{"formula": "N on O's site near the interface of amorphous SiO2 on amorphous InGaZnO4", "case": "0.3 Å into the amorphous SiO2 from interface 1, at a site bonded to 1 In + 1 Si + 1 Zn", "xc": "HISS", "remark": "one site in one model; a metastable level in HSE06; includes a wider rearrangement of the stack; the same calculation in HSE06 missed its lab check", "(+1/0) charge transition level above the VBM of amorphous InGaZnO₄ [eV]": 2.52}